According to r2SCAN+rVV10, SiMe3(OH) adsorbed on bare Co(0001) (coverage 1.19 per nm², intact) has a shortest O-Co bond length between adsorbate and surface of 2.12 angstrom, a largest Si-O bond length change, adsorbed minus free molecule of 0.040 angstrom and a largest Si-C bond length change, adsorbed minus free molecule of -0.013 angstrom.